We ran isotropic Eliashberg theory in PBEsol on W3Be2B2 (Immm) and found that its superconducting Tc within the isotropic approximation to Eliashberg theory is 0.5 K.

When LiYAu4 (F-43m) is calculated with r²SCAN, the highest Γ-point phonon frequency without LO–TO splitting is 223 cm-1, the wavenumber of the softest optical phonon is 25 cm-1 and the Y vibrational wavenumber (in phase with its own images) is 99 cm-1.

We ran r²SCAN on RhAsTe (P2_13) and found that its static relative permittivity is 26.9.

We ran r2SCAN+rVV10 on KPH2 (P21/m) and found that its magnetic moment is 0.00 μ_B/atom.